Calculated properties

Crystal	System	Functional	Remark	Molecular adsorption energy (negative if bound) [eV]
non-crystalline Si₃N₄ with 4.3 surface NH₂ and 4.3 surface NH per square nanometer	tetrakis(dimethylamido)hafnium adsorbed on a full inhibitor layer of (3-aminopropyl)triethoxysilane (bound by APTES → SiC9H22NO3* + H*; 1.7 per nm²), lateral cell area: 1.16 nm²	r2SCAN+rVV10	not checked against measurements; one patch of a glass that a learned potential made; the reference layer relaxed to a lower form; the slab has a lower form	-0.95